| compound | space group | case | theory | remark | result | measured |
|---|---|---|---|---|---|---|
| AuIn$_2$SnBi | P3m1, #156 | - | LDA | - | calculated bandgap 0.0 eV | - |
| Sr$_2$Bi$_2$O$_2$S$_3$ (010) | C2/m, #12 | 7.9 Å slab | HISS | - | calculated bandgap 3.2 eV | - |
| SnPb$_3$ | I$\bar{4}$2d, #122 | - | MS2 | - | E$_{form}$ 0.1 eV per atom | - |
| Ag2Se3STa2O14 | Pm | - | HSE06+D3 | - | mixing enthalpy with respect to Cmcm AgSe$_2$TaO$_7$ and Cmcm AgS$_2$TaO$_7$ 1.085 meV per atom | - |
| CaCuAs | P$\bar{6}$m2, #187 | neutral interstitial oxygen atom, supercell size: 24 atoms | TASK | - | electronic density of states near the Fermi level (within about 0.4 eV) 0.195 states/eV per atom | - |
| Bi2I5Br | P1 | - | rVV10 | - | harmonic average of the effective mass of holes over crystal directions 1.078 m_0; Voigt–Reuss–Hill shear modulus 6.83 GPa; Hill Young's modulus E$_H$ 17.60 GPa; frequency of the highest optical mode at Γ in the computed cell 136.3 cm^-1; mixing enthalpy with respect to R$\bar{3}$ BiBr$_3$ and R$\bar{3}$ BiI$_3$ 3.084 meV per atom; Hill-averaged Poisson ratio 0.289 | - |
| Ru2RhCoAl4 | R3m | Fe substituting for Ru (8-fold site), 1 in 8 | r²SCAN | doubtful | electronic density of states near the Fermi level (within about 0.4 eV) 0.321 states/eV per atom; spin polarization around the Fermi energy -7.52 %; total spin magnetic moment of the cell 1.737 μ_B; largest local magnetic moment (spin contribution) 2.443 μ_B | - |
| GdTaO4 | P2/c | La substituting for Ta, 1 in 4 | GGA-PBEsol | - | total spin magnetic moment of the cell 26 μ_B; largest local magnetic moment (spin contribution) 6.843 μ_B | - |
| Pb2Sn8SeSTe8 | Cmmm | - | rev-vdW-DF2 | - | volume per atom 33 A^3/atom | - |
| MgCo$_4$Sn$_6$ | I$\bar{4}$2m, #121 | - | LDA | doubtful: it includes the strain energy of another functional's geometry | E$_{form}$ -0.1 eV per atom | - |
| Ti3Ta2Ge3 | P63/mcm | neutral C interstitial, 32-atom cell, from the pure elements | LDA | doubtful: it includes the strain energy of another functional's geometry | ΔE$_f$ -2.3 eV | - |
| Heusler FeCo2Ge | Fm-3m | Re substituting for Fe, 1 in 8 | GGA-PBEsol | - | substitutional energy 1.6 eV | - |
| Ca$_2$Ir$_2$InSn$_3$ (010) | Cm, #8 | 4.3 Å slab | HSE12s | - | calculated bandgap 0.0 eV | - |
| Nb$_4$VC$_5$ | C2/m, #12 | carbon-site boron (next to 4 Nb and 2 V), on 1 of 15 sublattice sites | MACE-MPA-0 (machine-learned potential) | - | substitutional energy -0.3 eV | - |
| Cu$_2$ZnGa$_2$Se$_3$S$_2$ | Cm, #8 | - | LDA | - | volume per atom 20 A^3/atom | - |
| chalcopyrite CuAlS2 | I-42d | P substituting for Al, 1 in 8 | r²SCAN | - | lattice parameter a 5.284 Å; c 10.56 Å; average bond length at the dopant site (4 nearest neighbors) 2.374 Å; change in average atomic volume 0.525 % | - |
| NdNi2P2 | I4/mmm | - | HSE | - | calculated bandgap 0.0 eV | - |
| MgO (11$\bar{2}$0) | P6$_3$mc, #186 | 4.9 Å slab | HISS | - | calculated smallest valence-to-conduction band gap at the same k-point 4.965 eV | bulk MgO (rocksalt, Fm-3m): band gap = 7.77 eV (300 K) |
| Ti$_2$MnRh$_2$CuGa$_2$ | P$\bar{4}$m2, #115 | neutral manganese-on-rhodium antisite defect (8-fold site), supercell size: 32 atoms | HSE | - | electronic density of states near the Fermi level (within about 0.4 eV) 0.257 states/eV per atom | - |
| γ-Ni$_{31}$Si$_{12}$ | - | neutral missing silicon atom (site 5 of 5), supercell size: 43 atoms | HSE | - | electronic density of states near the Fermi level (within about 0.4 eV) 0.412 states/eV per atom | - |
| 3R-CuInO$_2$ | - | copper-site zirconium, on 1 of 13 sublattice sites | PET-OMat-S (machine-learned potential) | - | substitutional energy -1.2 eV | - |
| MoPt$_5$ | Cmmm, #65 | - | GGA-PBEsol | - | electronic density of states near the Fermi level (within about 0.2 eV) 1.086 states/eV per atom | - |
| Pb2Sn4S3Se3 | P2/m | - | vdW-DF2 | doubtful: it includes the strain energy of another functional's geometry | E$_{form}$ -0.5 eV per atom | - |
| AgMnSe$_2$ (11$\bar{2}$0) | R3m, #160 | 7.3 Å slab | HISS | not the ground state | calculated bandgap 0.2 eV | - |
| TiSiO4 | I41/a | - | HSE | - | calculated bandgap 4.1 eV | - |
| NbMoS2Se2 | Cm | - | rVV10 | - | volume per atom 20 A^3/atom | - |
| Sr$_2$Pt$_2$Al$_3$ | C2/m, #12 | - | r²SCAN | - | average distance d$_{avg}$ from Sr to the 15 nearest atoms 3.497 Å | - |
| VIn$_7$Se$_8$ | Cm, #8 | long dopant–dopant distance | LDA | doubtful: it includes the strain energy of another functional's geometry | E(pair) − E(isolated defects) -0.099 eV | - |
| NbSn2S6 | - | neutral S-on-Sn antisite in a sheet, 27-atom cell | optB88-vdW | doubtful | vacuum work function 5.9 eV | - |
| RuSeTe (001) | P2$_1$3, #198 | 9.2 Å slab | HSE | - | calculated bandgap 1.3 eV | - |
| La$_5$Ga$_4$Al | P4/mmm, #123 | neutral missing aluminum atom, supercell size: 40 atoms | GGA-PBEsol | - | electronic density of states near the Fermi level (within about 0.4 eV) 0.743 states/eV per atom | - |
| 1T-TiSe$_2$ | P$\bar{3}$m1, #164 | titanium-site vanadium, on 1 of 9 sublattice sites | rVV10 | - | electronic density of states near the Fermi level (within about 0.4 eV) 0.426 states/eV per atom; spin polarization around the Fermi energy 21.97 %; total spin magnetic moment of the cell 1.315 μ_B; largest local magnetic moment (spin contribution) 1.199 μ_B | - |